Relaxed structures from a DFT study of the aqueous cleavage of the Si-O bond of Si(OH)2F-OSiH3 (a cluster model of SiO2) by H3PO4; 3 further explicit waters

They can include metastable forms and fragments. Learned potentials proposed many of the starting structures.

An intermediate (1 F, 14 H, 10 O, 1 P and 2 Si atoms, singlet), relaxed in B3LYP-D4 in a continuum of water:
28
pbc="F F F"
O -0.328 -2.717 0.609
Si 0.7 -1.903 -0.437
O 2.062 -1.117 0.134
F 1.564 -3.312 -0.798
O 0.236 -1.675 -1.999
Si -0.814 -0.716 -2.832
O -0.534 0.908 2.208
P -1.246 0.141 1.066
O -2.032 -1.089 1.624
O -2.32 1.07 0.468
O -0.226 -0.332 0.036
O 1.113 2.204 -0.698
O 1.951 0.536 2.27
O -1.408 3.205 -0.491
H -0.183 -3.672 0.689
H 2.875 -1.639 0.064
H -0.823 -1.211 -4.229
H -0.377 0.699 -2.824
H -2.183 -0.815 -2.272
H 0.501 0.754 2.289
H -1.529 -1.928 1.374
H -1.978 1.993 0.095
H 0.869 1.278 -0.511
H 1.683 2.459 0.044
H 2.243 0.051 3.057
H 2.074 -0.088 1.507
H -1.444 3.946 0.134
H -0.445 2.97 -0.578

An intermediate (1 F, 14 H, 10 O, 1 P and 2 Si atoms, singlet), relaxed in B3LYP-D4 in a continuum of water:
28
pbc="F F F"
O -1.867 1.306 -0.769
Si -0.227 1.444 -0.899
O 0.545 1.915 -2.28
F -0.173 3 -0.2
O -0.21 -0.261 -1.658
Si 0.24 -0.716 -3.23
O -0.522 1.186 2.517
P 0.896 1.079 1.873
O 1.499 2.537 2
O 1.814 0.094 2.49
O 0.69 0.777 0.351
O 1.594 -2.425 1.401
O -0.665 -2.04 0.066
O -2.082 -0.784 2.066
H -1.009 -2.878 -0.283
H 0.762 2.856 -2.356
H -0.582 0.024 -4.205
H 1.683 -0.492 -3.438
H -0.067 -2.163 -3.278
H -1.151 0.38 2.373
H 1.036 3.188 1.436
H -1.641 -1.302 1.349
H -2.301 2.056 -0.336
H 2.361 -2.575 0.828
H -0.418 -1.026 -0.977
H 0.201 -2.252 0.53
H -2.149 -1.391 2.82
H 1.745 -1.538 1.809
